Formula & Space group & System & Theory & Result \\
\hline
ZrNbAlC & No. 164 & $\mathrm{Si_{Al}}$, substitution level 1/8 & rev-vdW-DF2 & near-Fermi-level density of states (DOS, window half-width ≈ 0.4 eV) 0.380 states/eV per atom \\
Sn$_2$PtSe$_5$S & No. 8 & - & rev-vdW-DF2 & volume 24 Å^3/atom \\